Computed values

r2SCAN predicts that NaOsCa2O6 (Fm-3m) has a magnetic moment per atom of 0.10 Bohr magnetons per atom.